| compound | space group | case | theory | remark | result |
|---|---|---|---|---|---|
| gaseous GeMeF3 | - | name: trifluoro(methyl)germane | ωB97M-V//ωB97X-D3(BJ) | - | proportion of C 2p character in the vertically ionised molecular orbital 44 %; proportion of F 2p character in the vertically ionised molecular orbital 41 %; proportion of H 1s character in the vertically ionised molecular orbital 4 %; RMS radius of the orbital vacated by vertical ionization 1.8 angstrom |
| CuAl2 | I4/mcm | P trapped at a vacancy of Cu, P next to 2 Cu and 8 Al | DFT (r2SCAN) | - | closest P-Cu contact 2.36 angstrom; closest P-Al contact 2.65 angstrom; P–vacancy distance (vacancy on the nearest ideal Cu site) 0.00 angstrom |
| an O vacancy with added N near the interface of amorphous Al2O3 on bixbyite In2O3(001) | - | 0.1 Å into the amorphous Al2O3 from interface 1 | hybrid DFT (HSE06) | one site in one model; includes a wider rearrangement of the stack; not checked against measurements | binding energy of N relative to a free N atom (positive if bound), charge state +1 before and after binding 3.39 eV; binding energy of N relative to a free N atom (positive if bound), charge state 0 before and after binding 3.63 eV |
| CdS | P63mc | I3 (T2) stacking fault on (0001) | PBEsol on r2SCAN geometries | - | electron potential energy discontinuity at the fault, positive if higher on the cation-face side -0.068 eV |